Compound, Symmetry, Case, Functional, Unpaired electron count excluding 4f shells at charge +3, Unpaired electron count excluding 4f shells at charge 0, Unpaired electron count excluding 4f shells at charge -1
silicon carbodiimide nitride, "Aea2, No. 41", silicon-site erbium (Er_Si), r2SCAN meta-GGA, 0.0, 1, 0.0